First-principles data

Crystal  Symmetry  System  Functional  Computed VBM–CBM gap [eV]  measured
PbTiO₃  P2₁/m  +1.5% biaxial strain in the (100) plane  DD-PBE0+SOC  4.25  -
CdHg₃ZnS₅  R3m  -  PBEsol  0.00  -
PtNi₃Al₄  Im3̄m  -  PBEsol+DMFT  0.00  -
SOF2  Pca21  -  HSE06+D3(BJ)  7.02  -
Cu2CdSnS2Se2  C2  -  PBEsol  0.00  -
Al₄AsN₃  P3m1  -  LDA  0.00  -
HfSn₂GeO₈  C2/m  on the lattice of HfTi2GeO8  PBE0  5.52  -
ScZrAuZn  P4mm  -  HSE06  0.00  -
InTlBi₂  I4̄2d  -  HSE06  0.00  -
LaPt₂Ge₂  I4/mmm  on the lattice of LaFe2Ge2  HSE12  0.00  unstrained LaPt2Ge2 (P21/c): band gap = 0 eV (a metal, no gap)
Ta₂WRu₂  I4mm  on the lattice of Ta2WMo2  PBEsol  0.00  -
RuPt₂AgAl₂  P4̄m2  -  PBEsol  0.00  -